[RPBE//rev-vdW-DF2] *CH3CH2OH → *CH3CHOH + *H on CO*-precovered Mo(110), 10.7 CO* nm⁻², slab area 1.12 × 10⁻¹⁴ cm² per cell (remark: not checked against measurements; includes a transfer of charge that depends on the cell, and is probably overstated): reaction energy at infinite separation of the adsorbed species = -0.55 eV